ordered Hf0.2Zr0.8N in No. 194 | r2SCAN | formation energy from the elements -1.93 eV atom⁻¹